First-principles data

Hf-site Ta adjacent to Hf-site Mg in monoclinic hafnia (#14) (spin-1/2 center with charge -2 and roughly C1 symmetry) was studied in DD-PBE0 on HSE06 geometries, where its summed spin population Σρ(Hf) equals 0.08 electrons, its summed spin population Σρ(Mg) equals 0.00 electrons, its summed spin population Σρ(O) equals 0.25 electrons and its summed spin population Σρ(Ta) equals 0.66 electrons.